Computed values

## NpRb₃Sb₂Te₆ (#12)
r²SCAN+rVV10 results
shortest Sb–Te bond length: 3.10 Å
shortest Np–Te bond length: 3.17 Å
shortest Rb–Te bond length: 3.60 Å